First-principles data

Compound; System; Theory; Remark; Diffusion barrier of the Zr_RuV_Ru pair along [2-1-10] [eV]; Diffusion barrier of the Zr_RuV_Ru pair along [01-10] [eV]
Zr interface diffusion at the Ru(0001) ∥ TiN(111) CSL interface (Ti termination); 16:13 supercell match, relative rotation 13.9°, with the strain (0.3% and 0.3%) applied to TiN; r²SCAN; "this method missed its lab check; an idealized interface"; 2.64; 2.64